binary-encounter-Bethe (BEB) theory on G0W0 levels//ωB97X-D3(BJ) run on gaseous WOCl2, name: dichlorooxotungsten (remark: not checked against measurements; a ground state's spin is unsure) finished: Maxwellian-averaged ionization rate coefficient at an electron temperature of 2 eV = 2.9e-16 m³/s, Maxwellian-averaged ionization rate coefficient at an electron temperature of 3 eV = 2.5e-15 m³/s, Maxwellian-averaged ionization rate coefficient at an electron temperature of 5 eV = 1.7e-14 m³/s, Maxwellian-averaged ionization rate coefficient at an electron temperature of 10 eV = 9e-14 m³/s
binary-encounter-Bethe (BEB) theory on Hartree-Fock orbitals with an ωB97M-V threshold run on gaseous P(iPr)3, name: triisopropylphosphine (remark: not checked against measurements) finished: Maxwellian-averaged ionization rate coefficient at an electron temperature of 2 eV = 8.6e-16 m³/s, Maxwellian-averaged ionization rate coefficient at an electron temperature of 3 eV = 5.9e-15 m³/s, Maxwellian-averaged ionization rate coefficient at an electron temperature of 5 eV = 3.6e-14 m³/s, Maxwellian-averaged ionization rate coefficient at an electron temperature of 10 eV = 1.9e-13 m³/s
binary-encounter-Bethe (BEB) theory on G0W0 levels//ωB97X-D3(BJ) run on gaseous ScCl2(NiPr2), name: dichloro(diisopropylamido)scandium (remark: not checked against measurements) finished: Maxwellian-averaged ionization rate coefficient at an electron temperature of 2 eV = 7.4e-16 m³/s, Maxwellian-averaged ionization rate coefficient at an electron temperature of 3 eV = 6.1e-15 m³/s, Maxwellian-averaged ionization rate coefficient at an electron temperature of 5 eV = 4.1e-14 m³/s, Maxwellian-averaged ionization rate coefficient at an electron temperature of 10 eV = 2.1e-13 m³/s
binary-encounter-Bethe (BEB) theory on G0W0 levels//ωB97X-D3(BJ) run on gaseous MnCp(C2H4)(CO)2, name: dicarbonyl(cyclopentadienyl)(ethylene)manganese (remark: not checked against measurements) finished: Maxwellian-averaged ionization rate coefficient at an electron temperature of 2 eV = 1.1e-15 m³/s, Maxwellian-averaged ionization rate coefficient at an electron temperature of 3 eV = 6.8e-15 m³/s, Maxwellian-averaged ionization rate coefficient at an electron temperature of 5 eV = 3.8e-14 m³/s, Maxwellian-averaged ionization rate coefficient at an electron temperature of 10 eV = 1.9e-13 m³/s
binary-encounter-Bethe (BEB) theory on Hartree-Fock orbitals with an ωB97M-V threshold run on gaseous Ti(OtBu)4, name: tetrakis(tert-butoxo)titanium (remark: not checked against measurements) finished: Maxwellian-averaged ionization rate coefficient at an electron temperature of 2 eV = 5.7e-16 m³/s, Maxwellian-averaged ionization rate coefficient at an electron temperature of 3 eV = 5.9e-15 m³/s, Maxwellian-averaged ionization rate coefficient at an electron temperature of 5 eV = 4.8e-14 m³/s, Maxwellian-averaged ionization rate coefficient at an electron temperature of 10 eV = 2.9e-13 m³/s
binary-encounter-Bethe (BEB) theory on G0W0 levels//ωB97X-D3(BJ) run on gaseous Si2F6, name: hexafluorodisilane (remark: not checked against measurements) finished: Maxwellian-averaged ionization rate coefficient at an electron temperature of 2 eV = 2.2e-17 m³/s, Maxwellian-averaged ionization rate coefficient at an electron temperature of 3 eV = 3.9e-16 m³/s, Maxwellian-averaged ionization rate coefficient at an electron temperature of 5 eV = 4.9e-15 m³/s, Maxwellian-averaged ionization rate coefficient at an electron temperature of 10 eV = 4.2e-14 m³/s
binary-encounter-Bethe (BEB) theory on Hartree-Fock orbitals with an ωB97M-V threshold run on gaseous MnCp(CO)2(PF3), name: dicarbonyl(cyclopentadienyl)(trifluorophosphine)manganese (remark: not checked against measurements; its ionization threshold is unsure) finished: Maxwellian-averaged ionization rate coefficient at an electron temperature of 2 eV = 6.8e-16 m³/s, Maxwellian-averaged ionization rate coefficient at an electron temperature of 3 eV = 4.3e-15 m³/s, Maxwellian-averaged ionization rate coefficient at an electron temperature of 5 eV = 2.5e-14 m³/s, Maxwellian-averaged ionization rate coefficient at an electron temperature of 10 eV = 1.3e-13 m³/s
binary-encounter-Bethe (BEB) theory on Hartree-Fock orbitals with an ωB97M-V threshold run on gaseous Ta(CH2SiMe3)Cl4, name: tetrachloro(trimethylsilylmethyl)tantalum (remark: not checked against measurements) finished: Maxwellian-averaged ionization rate coefficient at an electron temperature of 2 eV = 3.9e-16 m³/s, Maxwellian-averaged ionization rate coefficient at an electron temperature of 3 eV = 4.2e-15 m³/s, Maxwellian-averaged ionization rate coefficient at an electron temperature of 5 eV = 3.3e-14 m³/s, Maxwellian-averaged ionization rate coefficient at an electron temperature of 10 eV = 1.9e-13 m³/s
binary-encounter-Bethe (BEB) theory on G0W0 levels//ωB97X-D3(BJ) run on gaseous SnF2Cl2, name: dichlorodifluorotin (remark: not checked against measurements) finished: Maxwellian-averaged ionization rate coefficient at an electron temperature of 2 eV = 8.6e-17 m³/s, Maxwellian-averaged ionization rate coefficient at an electron temperature of 3 eV = 1.1e-15 m³/s, Maxwellian-averaged ionization rate coefficient at an electron temperature of 5 eV = 1e-14 m³/s, Maxwellian-averaged ionization rate coefficient at an electron temperature of 10 eV = 6.5e-14 m³/s
binary-encounter-Bethe (BEB) theory on Hartree-Fock orbitals with an ωB97M-V threshold run on gaseous MoF2Cl3, name: trichlorodifluoromolybdenum (remark: not checked against measurements; its ionization threshold is unsure) finished: Maxwellian-averaged ionization rate coefficient at an electron temperature of 2 eV = 1.5e-16 m³/s, Maxwellian-averaged ionization rate coefficient at an electron temperature of 3 eV = 1.6e-15 m³/s
binary-encounter-Bethe (BEB) theory on G0W0 levels//ωB97X-D3(BJ) run on gaseous MnEt(CO)5, name: pentacarbonyl(ethyl)manganese (remark: not checked against measurements) finished: Maxwellian-averaged ionization rate coefficient at an electron temperature of 2 eV = 5.9e-16 m³/s, Maxwellian-averaged ionization rate coefficient at an electron temperature of 3 eV = 4.2e-15 m³/s, Maxwellian-averaged ionization rate coefficient at an electron temperature of 5 eV = 2.7e-14 m³/s, Maxwellian-averaged ionization rate coefficient at an electron temperature of 10 eV = 1.5e-13 m³/s
binary-encounter-Bethe (BEB) theory on G0W0 levels//ωB97X-D3(BJ) run on gaseous Mo(CO), name: carbonylmolybdenum (remark: not checked against measurements) finished: Maxwellian-averaged ionization rate coefficient at an electron temperature of 2 eV = 1.6e-15 m³/s, Maxwellian-averaged ionization rate coefficient at an electron temperature of 3 eV = 7.3e-15 m³/s, Maxwellian-averaged ionization rate coefficient at an electron temperature of 5 eV = 2.9e-14 m³/s, Maxwellian-averaged ionization rate coefficient at an electron temperature of 10 eV = 1e-13 m³/s
binary-encounter-Bethe (BEB) theory on G0W0 levels//ωB97X-D3(BJ) run on gaseous Ir(acac)2, name: bis(acetylacetonato)iridium (remark: not checked against measurements) finished: Maxwellian-averaged ionization rate coefficient at an electron temperature of 2 eV = 2.2e-15 m³/s, Maxwellian-averaged ionization rate coefficient at an electron temperature of 3 eV = 1.3e-14 m³/s, Maxwellian-averaged ionization rate coefficient at an electron temperature of 5 eV = 6.6e-14 m³/s, Maxwellian-averaged ionization rate coefficient at an electron temperature of 10 eV = 3e-13 m³/s
binary-encounter-Bethe (BEB) theory on G0W0 levels//ωB97X-D3(BJ) run on gaseous RuI3, name: ruthenium triiodide (remark: not checked against measurements) finished: Maxwellian-averaged ionization rate coefficient at an electron temperature of 2 eV = 1.3e-15 m³/s, Maxwellian-averaged ionization rate coefficient at an electron temperature of 3 eV = 8.9e-15 m³/s, Maxwellian-averaged ionization rate coefficient at an electron temperature of 5 eV = 4.8e-14 m³/s, Maxwellian-averaged ionization rate coefficient at an electron temperature of 10 eV = 2e-13 m³/s
binary-encounter-Bethe (BEB) theory on G0W0 levels//ωB97X-D3(BJ) run on gaseous MoCl, name: molybdenum monochloride (remark: not checked against measurements) finished: Maxwellian-averaged ionization rate coefficient at an electron temperature of 2 eV = 8e-16 m³/s, Maxwellian-averaged ionization rate coefficient at an electron temperature of 3 eV = 4.9e-15 m³/s, Maxwellian-averaged ionization rate coefficient at an electron temperature of 5 eV = 2.4e-14 m³/s, Maxwellian-averaged ionization rate coefficient at an electron temperature of 10 eV = 9.8e-14 m³/s
binary-encounter-Bethe (BEB) theory on G0W0 levels//ωB97X-D3(BJ) run on gaseous SiHCl2I, name: dichloroiodosilane (remark: not checked against measurements) finished: Maxwellian-averaged ionization rate coefficient at an electron temperature of 2 eV = 4.1e-16 m³/s, Maxwellian-averaged ionization rate coefficient at an electron temperature of 3 eV = 3.5e-15 m³/s, Maxwellian-averaged ionization rate coefficient at an electron temperature of 5 eV = 2.3e-14 m³/s, Maxwellian-averaged ionization rate coefficient at an electron temperature of 10 eV = 1.2e-13 m³/s
binary-encounter-Bethe (BEB) theory on Hartree-Fock orbitals with an ωB97M-V threshold run on gaseous CoCl2(OH), name: dichloro(hydroxo)cobalt (remark: not checked against measurements) finished: Maxwellian-averaged ionization rate coefficient at an electron temperature of 2 eV = 1e-16 m³/s
binary-encounter-Bethe (BEB) theory on G0W0 levels//ωB97X-D3(BJ) run on gaseous InCl2(NH2), name: amidodichloroindium (remark: not checked against measurements) finished: Maxwellian-averaged ionization rate coefficient at an electron temperature of 2 eV = 2.8e-16 m³/s, Maxwellian-averaged ionization rate coefficient at an electron temperature of 3 eV = 2.6e-15 m³/s, Maxwellian-averaged ionization rate coefficient at an electron temperature of 5 eV = 1.8e-14 m³/s, Maxwellian-averaged ionization rate coefficient at an electron temperature of 10 eV = 9.4e-14 m³/s
binary-encounter-Bethe (BEB) theory on G0W0 levels//ωB97X-D3(BJ) run on gaseous Ru(C6H6)(chd), name: (benzene)(1,3-cyclohexadiene)ruthenium (remark: not checked against measurements) finished: Maxwellian-averaged ionization rate coefficient at an electron temperature of 2 eV = 2.9e-15 m³/s, Maxwellian-averaged ionization rate coefficient at an electron temperature of 3 eV = 1.5e-14 m³/s, Maxwellian-averaged ionization rate coefficient at an electron temperature of 5 eV = 7.4e-14 m³/s, Maxwellian-averaged ionization rate coefficient at an electron temperature of 10 eV = 3.2e-13 m³/s
binary-encounter-Bethe (BEB) theory on G0W0 levels//ωB97X-D3(BJ) run on gaseous Ga(OH2), name: aquagallium (remark: not checked against measurements) finished: Maxwellian-averaged ionization rate coefficient at an electron temperature of 2 eV = 3.1e-15 m³/s, Maxwellian-averaged ionization rate coefficient at an electron temperature of 3 eV = 9.9e-15 m³/s, Maxwellian-averaged ionization rate coefficient at an electron temperature of 5 eV = 2.9e-14 m³/s, Maxwellian-averaged ionization rate coefficient at an electron temperature of 10 eV = 8.4e-14 m³/s
binary-encounter-Bethe (BEB) theory on G0W0 levels//ωB97X-D3(BJ) run on gaseous GaMe2(dmp), name: (3-dimethylaminopropyl)dimethylgallium (remark: not checked against measurements) finished: Maxwellian-averaged ionization rate coefficient at an electron temperature of 2 eV = 7.8e-16 m³/s, Maxwellian-averaged ionization rate coefficient at an electron temperature of 3 eV = 5.9e-15 m³/s, Maxwellian-averaged ionization rate coefficient at an electron temperature of 5 eV = 3.7e-14 m³/s, Maxwellian-averaged ionization rate coefficient at an electron temperature of 10 eV = 1.9e-13 m³/s
binary-encounter-Bethe (BEB) theory on G0W0 levels//ωB97X-D3(BJ) run on gaseous Li(allyl), name: (allyl)lithium (remark: not checked against measurements) finished: Maxwellian-averaged ionization rate coefficient at an electron temperature of 2 eV = 1.2e-15 m³/s, Maxwellian-averaged ionization rate coefficient at an electron temperature of 3 eV = 5.8e-15 m³/s, Maxwellian-averaged ionization rate coefficient at an electron temperature of 5 eV = 2.5e-14 m³/s, Maxwellian-averaged ionization rate coefficient at an electron temperature of 10 eV = 9.8e-14 m³/s
binary-encounter-Bethe (BEB) theory on G0W0 levels//ωB97X-D3(BJ) run on gaseous Zr(SiH3)(OMe)3, name: trimethoxo(silyl)zirconium (remark: not checked against measurements) finished: Maxwellian-averaged ionization rate coefficient at an electron temperature of 2 eV = 8.5e-16 m³/s, Maxwellian-averaged ionization rate coefficient at an electron temperature of 3 eV = 6.1e-15 m³/s, Maxwellian-averaged ionization rate coefficient at an electron temperature of 5 eV = 3.6e-14 m³/s, Maxwellian-averaged ionization rate coefficient at an electron temperature of 10 eV = 1.8e-13 m³/s
binary-encounter-Bethe (BEB) theory on G0W0 levels//ωB97X-D3(BJ) run on gaseous PMe2(NHtBu), name: (tert-butylamino)dimethylphosphine (remark: not checked against measurements) finished: Maxwellian-averaged ionization rate coefficient at an electron temperature of 2 eV = 7.8e-16 m³/s, Maxwellian-averaged ionization rate coefficient at an electron temperature of 3 eV = 5.7e-15 m³/s, Maxwellian-averaged ionization rate coefficient at an electron temperature of 5 eV = 3.5e-14 m³/s, Maxwellian-averaged ionization rate coefficient at an electron temperature of 10 eV = 1.8e-13 m³/s
binary-encounter-Bethe (BEB) theory on G0W0 levels//ωB97X-D3(BJ) run on gaseous Ta(NH2)4, name: tetraamidotantalum (remark: not checked against measurements) finished: Maxwellian-averaged ionization rate coefficient at an electron temperature of 2 eV = 1.9e-15 m³/s, Maxwellian-averaged ionization rate coefficient at an electron temperature of 3 eV = 8.7e-15 m³/s, Maxwellian-averaged ionization rate coefficient at an electron temperature of 5 eV = 3.8e-14 m³/s, Maxwellian-averaged ionization rate coefficient at an electron temperature of 10 eV = 1.5e-13 m³/s
binary-encounter-Bethe (BEB) theory on G0W0 levels//ωB97X-D3(BJ) run on gaseous Mo(OAc)2, name: bis(acetato)molybdenum (remark: not checked against measurements) finished: Maxwellian-averaged ionization rate coefficient at an electron temperature of 2 eV = 6.9e-16 m³/s, Maxwellian-averaged ionization rate coefficient at an electron temperature of 3 eV = 4.7e-15 m³/s, Maxwellian-averaged ionization rate coefficient at an electron temperature of 5 eV = 2.8e-14 m³/s, Maxwellian-averaged ionization rate coefficient at an electron temperature of 10 eV = 1.4e-13 m³/s
binary-encounter-Bethe (BEB) theory on G0W0 levels//ωB97X-D3(BJ) run on gaseous CoF(CO)2, name: dicarbonylfluorocobalt (remark: not checked against measurements) finished: Maxwellian-averaged ionization rate coefficient at an electron temperature of 2 eV = 1.9e-16 m³/s, Maxwellian-averaged ionization rate coefficient at an electron temperature of 3 eV = 1.5e-15 m³/s, Maxwellian-averaged ionization rate coefficient at an electron temperature of 5 eV = 1e-14 m³/s, Maxwellian-averaged ionization rate coefficient at an electron temperature of 10 eV = 5.9e-14 m³/s
binary-encounter-Bethe (BEB) theory on G0W0 levels//ωB97X-D3(BJ) run on gaseous Ti(NHMe)4, name: tetrakis(methylamido)titanium (remark: not checked against measurements) finished: Maxwellian-averaged ionization rate coefficient at an electron temperature of 2 eV = 1.3e-15 m³/s, Maxwellian-averaged ionization rate coefficient at an electron temperature of 3 eV = 8.1e-15 m³/s, Maxwellian-averaged ionization rate coefficient at an electron temperature of 5 eV = 4.5e-14 m³/s, Maxwellian-averaged ionization rate coefficient at an electron temperature of 10 eV = 2.1e-13 m³/s
binary-encounter-Bethe (BEB) theory on G0W0 levels//ωB97X-D3(BJ) run on gaseous SiH4, name: silane (remark: not checked against measurements) finished: Maxwellian-averaged ionization rate coefficient at an electron temperature of 2 eV = 7.3e-17 m³/s, Maxwellian-averaged ionization rate coefficient at an electron temperature of 3 eV = 8.3e-16 m³/s, Maxwellian-averaged ionization rate coefficient at an electron temperature of 5 eV = 6.6e-15 m³/s, Maxwellian-averaged ionization rate coefficient at an electron temperature of 10 eV = 3.7e-14 m³/s
binary-encounter-Bethe (BEB) theory on G0W0 levels//ωB97X-D3(BJ) run on gaseous (SiMe2OMe)2O, name: 1,3-dimethoxytetramethyldisiloxane (remark: not checked against measurements) finished: Maxwellian-averaged ionization rate coefficient at an electron temperature of 2 eV = 4.5e-16 m³/s, Maxwellian-averaged ionization rate coefficient at an electron temperature of 3 eV = 4.4e-15 m³/s, Maxwellian-averaged ionization rate coefficient at an electron temperature of 5 eV = 3.3e-14 m³/s, Maxwellian-averaged ionization rate coefficient at an electron temperature of 10 eV = 1.9e-13 m³/s
binary-encounter-Bethe (BEB) theory on Hartree-Fock orbitals with an ωB97M-V threshold run on gaseous FeH(CO)3, name: tricarbonylhydridoiron (remark: not checked against measurements) finished: Maxwellian-averaged ionization rate coefficient at an electron temperature of 2 eV = 2.8e-16 m³/s, Maxwellian-averaged ionization rate coefficient at an electron temperature of 3 eV = 1.8e-15 m³/s, Maxwellian-averaged ionization rate coefficient at an electron temperature of 5 eV = 1.1e-14 m³/s
binary-encounter-Bethe (BEB) theory on G0W0 levels//ωB97X-D3(BJ) run on gaseous Hf(OMe)4(NCMe), name: (acetonitrile)tetramethoxohafnium (remark: not checked against measurements) finished: Maxwellian-averaged ionization rate coefficient at an electron temperature of 2 eV = 8.7e-16 m³/s, Maxwellian-averaged ionization rate coefficient at an electron temperature of 3 eV = 6.6e-15 m³/s, Maxwellian-averaged ionization rate coefficient at an electron temperature of 5 eV = 4.2e-14 m³/s, Maxwellian-averaged ionization rate coefficient at an electron temperature of 10 eV = 2.1e-13 m³/s